According to SCAN, a sheet of hexagonal boron nitride (#187) (2L) (remark: doubtful) has an ionization potential of 6.1 eV. According to r²SCAN, the (11-20) surface of Mg2ZnO3 (P-3m1) (4.5 Å film) has an ionization potential of 4.4 eV. At the HSE level, a (001) film of sodium hexafluoroarsenate(V) (thickness: approx. 8 Å, indexing: ordered cell, substitution: Cl for outermost F) shows an ionization potential of 9.4 eV. At the GGA-PBEsol level, a (112̄0)-oriented rhombohedral ordered Mg₀.₅Zn₀.₅Se surface (#160) (8.2 Å slab) shows an ionization potential of 6.0 eV.